FeSr$_2$Sb$_4$ [C2] by DFT-r2SCAN → maximum local moment m$_{max}$ 2.89 μB, magnetisation μ$_{0M}$ 0.00 T, spin polarization ratio at the Fermi energy (absolute value) 0.0 %, energy of the lowest non-ferromagnetic order relative to the ferromagnetic state -271 meV per magnetic atom
SnPdLi$_6$ [Fm$\bar{3}$m] by DFT-r2SCAN → maximum local moment m$_{max}$ 0.06 μB, magnetisation μ$_{0M}$ 0.06 T, spin polarization ratio at the Fermi energy (absolute value) 15 %